short-circuited RhAl(110)/HfO2(001)/RhAl(110) capacitor with a ferroelectric Pca2_1 film, 8 cation planes thick, CsCl-type RhAl strained to fit the film, abrupt single-domain model, polarization counted from cubic fluorite, polarized from bottom to top, with one O moved from the film's outermost layer into the electrode at the bottom interface, one per 79 Å², neutral cell by PBEsol on r2SCAN+rVV10 geometries (remark: the same calculation in r2SCAN+rVV10 missed its lab check; an electrode reconstructed) -> energy cost of moving the O atom from the film into the electrode 1.98 eV